Simulation summary

Q: What does RPBE ΔSCF on r²SCAN+rVV10 geometries give for a Ru atom (bonded to 7 C, and to Ta of the surface) of intact adsorbed Ru(EtCp)2 on clean c-TaN(100) with a distorted structure (0.65 nm⁻² coverage) (remark: its lab check passed, but had no case like this; the thin slab distorts; the surface is metastable, as it has a lower form; a lower magnetic state wasn't used; partly dissociated, with a bond stretched by over 18%; the slab is probably too thin, so it may be 0.4 eV off; its calibration, in a metal, may not carry over; a bond of the surface opens; less sure for a transition metal in a compound)?
A: The core-level Ru 3d5/2 binding energy (from the Fermi level, calibrated to one measured line) is 279.48 eV.

Q: What does RPBE ΔSCF on r²SCAN+rVV10 geometries give for a surface Ru atom (bonded to 9 Ru, and to O of the adsorbate; 1.2 Å below the adsorbate-free surface's top heavy atom) beside intact adsorbed Si(nPr)(OMe)3 on Ru(0001), with a quarter layer of O in hcp hollows (2×2) (coverage 0.57 per nm²) (remark: its lab check passed, but had no case like this)?
A: The core-level Ru 3d5/2 binding energy (from the Fermi level, calibrated to one measured line) is 279.64 eV and the core-level Ru 3d5/2 binding-energy shift (relative to the substrate's own line) is -0.36 eV.